Simulation summary

Compound & System & Theory & Remark & Result \\
\hline
the reaction Al(CH3)3* + MoO2Cl2* → Al(CH3)3Cl* + MoO2Cl* on Mo(111) & - & optB88-vdW//rev-vdW-DF2 & this method puts whole depositions too far uphill & reaction energy (each species adsorbed separately) 0.80 eV \\
*SiCl₄ → *SiCl₃ + *Cl over Rh(111) & - & RPBE//rev-vdW-DF2 & not checked against measurements & reaction energy (each species adsorbed separately) -1.32 eV \\
surface reaction COOH_ads → CO_ads + OH_ads on Al₃Ta(110), Al termination & - & RPBE//rev-vdW-DF2 & not checked against measurements & reaction energy (each species adsorbed separately) -0.71 eV \\
*CH₂CH → *C₂H₂ + *H over Ru(101̄5) & - & r2SCAN+rVV10//rev-vdW-DF2 & not checked against measurements & reaction energy (each species adsorbed separately) -0.67 eV \\
a-SiO₂ with an OH site density of 4.1 sites/nm² & reaction [C4H9O3P]H* + Ru(EtCp)(dmpd) → [C4H9O3P]Ru(EtCp)* + Hdmpd (Ru(EtCp)(dmpd) = (2,4-dimethylpentadienyl)(ethylcyclopentadienyl)ruthenium) at a full inhibitor layer of butylphosphonic acid (bound by BuPO3H2 + OH* → PC4H10O3* + H2O; 3.4 per nm²), less one molecule per cell,, lateral cell area: 1.45 nm² & rev-vdW-DF2//r2SCAN+rVV10 & not checked against measurements; one patch of a glass that a learned potential made; the slab has a lower form & reaction energy (from the separated reactants to the adsorbed products) -0.94 eV; reaction energy (from the separated reactants to the separated products) 0.84 eV \\
a-HfO₂ with an OH site density of 6.7 sites/nm² & reaction Hf(NMe2)4 → HfC8H24N4(H)* (in which the surface's O-H bond parts, with what it took from the surface in brackets; Hf(NMe2)4 = tetrakis(dimethylamido)hafnium) at a full inhibitor layer of ethanethiol (bound by EtSH + OH* → C2H5S* + H2O; 3.3 per nm²), less one molecule per cell,, lateral cell area: 1.19 nm² & ωB97M-V//r2SCAN+rVV10 & not checked against measurements; one patch of a glass that a learned potential made & reaction energy (from the separated reactants to the adsorbed products) -2.06 eV \\
Si(110) surface with all other surface sites capped by H & reaction SiH3* + H* → SiH2* + H2(g) (elimination from an adsorbed fragment; the group's H leaves with the other site's H) at two bonded surface atoms (Si-SiH3 and Si-H), 1.25 nm² slab cell & RPBE//r2SCAN+rVV10 & not checked against measurements; the path's product lies well above the lowest & reaction energy (to the separated products) 2.18 eV; reaction energy (to the adsorbed products, before desorption) 2.20 eV; desorption energy of the gaseous product -0.02 eV \\
*AlHCl₂ → *AlHCl + *Cl over Cu(111) & - & optB88-vdW//rev-vdW-DF2 & this method puts whole depositions too far uphill & reaction energy (each species adsorbed separately) 0.35 eV \\
hydroxylated monoclinic ZrO₂ (1̄11) surface with a bridging OH density of 4.5 nm⁻² & reaction [C6H6N]* + Ru(EtCp)2 → EtCp* + [C6H6N]Ru(EtCp)* (Ru(EtCp)2 = bis(ethylcyclopentadienyl)ruthenium) at a full inhibitor layer of aniline (bound by aniline + OH* → C6H6N* + H2O; 2.3 per nm²), lateral cell area: 1.33 nm² & optB88-vdW//r2SCAN+rVV10 & not checked against measurements & reaction energy (from the separated reactants to the adsorbed products) 0.61 eV \\
hydrogenated amorphous silicon carbonitride (SiCN:H) with 39% H (modelled as Si36N22C28H54) & reaction Si-C + H2 → Si-H + H-C of one molecule with one Si-C bond, at one 1.85 Å bond picked as typical, with the attacked Si bonded to 1 H, 1 N and 2 C, and the leaving C to 1 H and 3 Si at angles of 106°, 110° and 116° to the bond & r2SCAN on r2SCAN+rVV10 geometries & the same calculation in r2SCAN+rVV10 missed its lab check on reaction energies; the glass is a bond-switching model & reaction energy (from the free gas and the empty glass, negative if favourable) 1.64 eV \\
reaction Ir(MeCp)(cod)* → Ir(cod)* + (MeCp)* on Ir(211) & cod: 1,5-cyclooctadiene & RPBE//rev-vdW-DF2 & this method puts whole depositions too far uphill & reaction energy (each species adsorbed separately) -2.12 eV \\
the reaction CH2NH* → CHNH* + H* on Si-terminated MnP-type RhSi(011) (axes b < a < c) & - & rev-vdW-DF2 & not checked against measurements & reaction energy (each species adsorbed separately) 0.08 eV \\
hydroxyl-covered α-Al₂O₃(0001) surface bearing 15.3 bridging OH groups nm⁻² & reaction O-H* + O-ZnEt* → (O)2Zn* + C2H6 (later ligand exchange; following O-H* + ZnEt2 → O-ZnEt* + C2H6; the grafted Zn is bonded to one O and two OH of the surface), 1.37 nm² slab cell & HSE06-D3(BJ)//r2SCAN+rVV10 & not checked against measurements & reaction energy (to the separated products) 0.39 eV; reaction energy (to the adsorbed products, before desorption) 0.10 eV; desorption energy of the gaseous product 0.29 eV \\
reaction HCl* → Cl* + H* on Si-terminated tetragonal MoSi2(112) precovered with 4.8 Si per nm² & simulation cell of 1.24 nm² in the surface plane & r2SCAN+rVV10//rev-vdW-DF2 & not checked against measurements; an adsorbed state may be short-lived & reaction energy (each species adsorbed separately) -1.77 eV \\
elementary step CHNH* → CNH* + H* at the Al/Rh-terminated (110) surface of RhAl & - & RPBE//rev-vdW-DF2 & not checked against measurements & reaction energy (each species adsorbed separately) -0.14 eV \\
bare Co(0001) & reaction TiCl4 → TiCl3* + Cl*, 0.84 nm² cell & r2SCAN+rVV10 & not checked against measurements & reaction energy (from the separated reactants to the adsorbed products) -2.71 eV \\
W(110) surface covered by half a monolayer of oxygen on triply coordinated sites in a (2×1) pattern & reaction H2 → H* + H* (with one H going to the surface's O), lateral cell area: 1.13 nm² & r2SCAN+rVV10 & not checked against measurements & reaction energy (from the separated reactants to the adsorbed products) -0.19 eV \\
amorphous Si3N4 with 4.3 NH2 and 4.3 NH per nm² & reaction N-H* + MoF6 → N-MoF5* + HF, 1.16 nm² cell & HSE06-D3(BJ)//r2SCAN+rVV10 & not checked against measurements; its edge-sharing tetrahedra may be unusually reactive; one patch of a glass that a learned potential made; the slab has a lower form & reaction energy (from the separated reactants to the adsorbed products) -0.89 eV; reaction energy (from the separated reactants to the separated products) -0.64 eV; desorption energy of the gaseous product 0.25 eV \\
Al–CH₃ bond cleavage in adsorbed Al(CH₃), giving Al* + CH₃*, on Al/Co-terminated CoAl(110) & - & RPBE//rev-vdW-DF2 & this method puts whole depositions too far uphill & reaction energy (each species adsorbed separately) 0.96 eV \\
dissociation of adsorbed SiBr₂CH₃ into adsorbed CH₃ and SiBr₂ on the Si-terminated (112) surface of tetragonal WSi₂ & - & rev-vdW-DF2 & not checked against measurements & reaction energy (each species adsorbed separately) -0.27 eV \\